DFT results

With BEEF-vdW, we obtain for LaAgGa2Al (space group Imm2, #44) a density of states within about 0.2 eV of the Fermi level of 0.286 states/eV per atom.